First-principles data

compound & symmetry & case & functional & result & experiment \\
\hline
Pd$_2$BiTe (palladium bismuth telluride) & P$\bar{6}$m2 & - & r2SCAN & energy of formation -0.35 eV/atom & - \\
intermetallic LiMgGa & Pnma & - & PBEsol & net moment 0.00 μB/atom & - \\
Ba$_2$ZrS$_4$ (barium zirconium sulfide) & Cmce & temperature: 300 & Boltzmann equation in PET-MAD, on a structure that the potential relaxed and DFT didn't & mean lattice thermal conductivity at 300 K by the Boltzmann equation in a learned potential 1.16 W/(m K); lattice thermal conductivity in its best direction at 300 K by the Boltzmann equation in a learned potential 1.44 W/(m K); lattice thermal conductivity in its worst direction at 300 K by the Boltzmann equation in a learned potential 0.74 W/(m K); ratio of the best direction's lattice thermal conductivity to the worst's at 300 K by the Boltzmann equation in a learned potential 1.93; mean lattice thermal conductivity with one isotope of each element at 300 K by the Boltzmann equation in a learned potential 1.17 W/(m K); mean width of the phonons, as a share of their frequency, at 300 K by the Boltzmann equation in a learned potential 7.5 % & - \\
Ca(N$_3$)$_2$ (calcium azide) & Fddd & - & r2SCAN & electronic permittivity 3.01; lowest optical vibration 63 cm⁻¹; highest vibration at Γ, with the longitudinal shift 2258 cm⁻¹; polar coupling factor 1/ε∞ − 1/ε0 0.192 & - \\
ordered BaHf$_{0.5}$Ti$_{0.5}$O$_3$ & Fm$\bar{3}$m & - & HSE06 & calculated band gap 4.03 eV & BaHf0.5Ti0.5O3 (alloy, amorphous): optical gap = 4.6 eV (film, direct allowed transition fit, spectroscopic ellipsometry) \\
ordered Rb$_{0.5}$Na$_{0.5}$MgH$_3$ & Fm$\bar{3}$m & - & r2SCAN & net moment 0.00 μB/atom & - \\
KF & Fm-3m & - & r2SCAN & static permittivity 5.4 & static permittivity = 5.51 (NaCl structure, 300 K) \\
Rb2BiCl3F2 & P21/m & - & r2SCAN+rVV10 & calculated least direct gap 4.42 eV & - \\
KBi(SO$_4$)$_2$ & P$\bar{3}$ & - & r2SCAN & density 3.95 g/cm³; energy above competing phases 37 meV/atom; cohesive energy 4.28 eV/atom & - \\
enargite-type copper selenophosphate & - & - & r2SCAN & density-of-states mass of the electrons 0.11 mₑ; electron mass in the lightest direction 0.11 mₑ; electron mass in the heaviest direction 0.16 mₑ; electrons' distance to the next band at their edge 0.45 eV; density-of-states mass of the holes 0.87 mₑ; hole mass in the lightest direction 0.35 mₑ & - \\
intermetallic Li$_5$Pd$_4$Zn$_2$Ga$_7$ & P$\bar{3}$m1 & - & r2SCAN & volume 14.2 Å³/atom & - \\
ZnCN2 & I-4m2 & - & HSE06 & calculated least direct gap 4.92 eV; density 3.29 g/cm³; energy above competing phases 5 meV/atom & - \\
Rb$_2$(IO$_3$)(NO$_3$) & Cm & - & r2SCAN & energy of formation -1.01 eV/atom & - \\
ZnZrO$_3$ (zinc zirconate) & R3c & - & r2SCAN, for one domain at 0 K & size of the longitudinal piezoelectric coefficient d along c 4.1 pC/N & - \\
Tl$_2$AgCuI$_4$ (thallium silver copper iodide) & I$\bar{4}$2m & - & r2SCAN+rVV10 & density 7.09 g/cm³; energy above competing phases 21 meV/atom; cohesive energy 2.70 eV/atom & - \\
MgNiH$_2$ (magnesium nickel hydride) & P4/mmm & - & r2SCAN & calculated band gap 0.00 eV & - \\
ε-gallium selenide & - & - & rev-vdW-DF2 & net moment 0.00 μB/atom & - \\
ZrOSe & P2$_1$3 & - & r2SCAN+rVV10 & change of the mean refractive index with pressure 3.54 10⁻³ per GPa; largest stress-optic coefficient 9.31 per TPa; largest acousto-optic figure of merit for longitudinal sound 4.59 10⁻¹⁵ s³/kg; largest Brillouin figure n⁷p²/ρv 92.0 10⁻⁹ m² s/kg & - \\
RuP$_6$S$_2$ & C2/m & - & r2SCAN & net moment 0.00 μB/atom & - \\
ordered In$_{0.5}$Ga$_{0.5}$S & Cm & - & HSE06 & calculated least direct gap 2.64 eV & - \\
BaSbClF6 & R3m & - & HSE06 & calculated least direct gap 4.30 eV & - \\
RbAlTiO$_4$ (rubidium aluminum titanium oxide) & C2 & - & r2SCAN & volume 18.6 Å³/atom & - \\
LiLuF4 & I4/mcm & - & r2SCAN & density 6.24 g/cm³; energy above competing phases 34 meV/atom; cohesive energy 5.54 eV/atom & LiLuF4 (scheelite, I41/a): density = 6.186 g/cm³ (300 K) \\
cubic K2SiH6 & Fm-3m & - & HSE06 & calculated band gap 3.11 eV & - \\
Ta$_4$Ni$_2$H$_3$ (tantalum nickel hydride) & P$\bar{4}$m2 & - & r2SCAN & volume 11.2 Å³/atom & - \\
Zr2PN & P63/mmc & - & PBEsol & phonon-limited resistivity at 300 K along the best direction 14.86 μΩ cm; ratio of the highest to the lowest resistivity by direction 1.38; phonon-limited resistivity at 77 K by Ziman's formula 1.29 μΩ cm; rise of the phonon-limited resistivity with temperature at 300 K 0.44 % per K; Drude lifetime of the electrons at 300 K 33.2 fs; plasma energy in PBEsol 3.00 eV & - \\
Ra$_2$PbF$_6$ (radium lead fluoride) & I4/mmm & - & r2SCAN+rVV10 & volume 19.8 Å³/atom & - \\
HfTiH$_3$ (hafnium titanium hydride) & R3m & - & PBEsol & lowest optical vibration at Γ 124 cm⁻¹; highest vibration at Γ, without the longitudinal shift 1421 cm⁻¹; frequency of H in step with its own copies 1262 cm⁻¹ & - \\
LiSr2AgSb2 & P-6m2 & - & HSE06 & calculated least direct gap 1.31 eV & - \\
Rb$_2$NaTlF$_6$ (rubidium sodium thallium fluoride) & Fm$\bar{3}$m & - & HSE06 & calculated band gap 5.74 eV & - \\
Hf$_3$Nb$_2$Ge$_3$C & P6$_3$/mcm & - & PBEsol & mean linear thermal expansion at 300 K in the full quasi-harmonic approximation by PBEsol 7.3 10⁻⁶/K; share of the other modes' expansion at 300 K that stiffening modes cancel, by PBEsol 0.0 %; mismatch with 8 × 10⁻⁶/K of the mean linear thermal expansion from 300 to 1000 K by PBEsol 0.4 10⁻⁶/K & - \\
CuZr$_3$Te$_6$ (copper zirconium telluride) & P31m & compare: mixture & PBEsol & volume in PBEsol 26.57 Å³ per atom; formation energy in PBEsol -0.776 eV per atom & - \\